Computed values

Calculations on a Ga atom (bonded to 4 O; to 5 O without the defect; 2.77 Å from the defect) at an O vacancy with one H 4.1 Å away (charge -1; as H on metal; the missing O was bonded to 2 Ga and 1 Zn; the metals nearest to the vacant site are Zn at 1.3 Å, Ga at 1.4 Å, Ga at 2.5 Å, Ga at 3.3 Å and Ga at 3.7 Å) in amorphous gallium-zinc oxide (2:1 Ga:Zn) with LAK on r2SCAN geometries (remark: such values missed their lab check; a learned potential made the glass; metals trap two of the electrons; includes a lasting rearrangement of the glass) yield a gallium-71 quadrupolar coupling C_Q of -30.4 MHz.

Calculations on a Ga atom (bonded to 5 O; 3.66 Å from the defect) at an O vacancy holding two H (charge +2; as one H on metal and a hydroxyl; the missing O was bonded to 3 Ga; nearest metals Ga at 1.8 Å, Ga at 2.0 Å, Ga at 2.2 Å, Ga at 3.1 Å and Zn at 3.6 Å) in amorphous Ga-Zn oxide (Ga:Zn = 5:1) with LAK on r2SCAN geometries (remark: such values missed their lab check; a learned potential made the glass) yield a gallium-71 quadrupolar coupling C_Q of -18.6 MHz.

With r²SCAN, we obtain for a Ga atom (with a share of the trapped electrons; neighbours O at 1.85, 1.91 and 1.92 Å; nearest metal Ga at 2.42 Å; 1.53 Å from the defect) at an O vacancy (charge 0; the missing O was bonded to 3 Ga; nearest metals Ga at 1.5 Å, Ga at 1.6 Å, Ga at 2.3 Å, In at 3.5 Å and Ga at 3.7 Å) in amorphous indium-gallium oxide (1:5 In:Ga) (remark: such values missed their lab check; a learned potential made the glass) a gallium-71 quadrupolar coupling C_Q of 24.9 MHz and an EFG tensor asymmetry of 0.61.

With r²SCAN, we obtain for a Ga atom (bonded to 4 O; 2.40 Å from the defect) at an O vacancy holding two H (charge 0; as two H on metals; the missing O was bonded to 1 In, 1 Ga and 1 Zn; nearest metals Ga at 1.7 Å, Zn at 2.1 Å, In at 2.3 Å, Ga at 3.3 Å and Ga at 3.7 Å) in amorphous indium gallium zinc oxide with an atomic ratio of In:Ga:Zn = 1:4:1 (remark: such values missed their lab check; a learned potential made the glass) a gallium-71 quadrupolar coupling C_Q of 11.7 MHz and an EFG tensor asymmetry of 0.09.